First-principles data

* F-decorated O vacancy near the SiO₂/Si(001) interface in model 3, at a depth of 5.6 Å in amorphous SiO₂ from interface 1: HSE06 (remark: one site in one model; shallow levels aren't counted) stable charge with the Fermi level at the VBM of Si 1 e, stable charge with the Fermi level at the CBM of Si 0.00 e
* amorphous indium gallium oxide with an atomic In:Ga ratio of 1:5, O atom (bonded to 4 Ga; 3.61 Å from the defect) at an O vacancy holding two H (charge 0; as two H on metals; the missing O was bonded to 3 Ga; nearest metals Ga at 1.9 Å, Ga at 1.9 Å, Ga at 2.1 Å, Ga at 3.1 Å and Ga at 3.6 Å): r2SCAN (remark: such values missed their lab check; a learned potential made the glass) quadrupole coupling C_Q of ¹⁷O -3.14 MHz, field-gradient asymmetry η 0.49
* an extra W atom in organosilicate glass (SiCOH) with one methyl group to three Si, charge 0, mean over cells' lowest sites: HSE06 on r2SCAN geometries (remark: not checked against measurements; the glass is a bond-switching model) solution energy (against a free W atom) -2.27 eV
* amorphous In-Ga-Zn oxide (In:Ga:Zn = 4:1:1), In atom (bonded to 6 O; to 5 O without the defect; 3.54 Å from the defect) at interstitial H (charge +1; as a hydroxyl; nearest metals Zn at 2.5 Å, In at 2.6 Å, In at 2.6 Å, In at 3.3 Å and Zn at 3.4 Å): r2SCAN (remark: such values missed their lab check, which had only other elements; a learned potential made the glass; the sign means little, as η is near 1) quadrupole coupling C_Q of ¹¹⁵In 225 MHz, field-gradient asymmetry η 0.90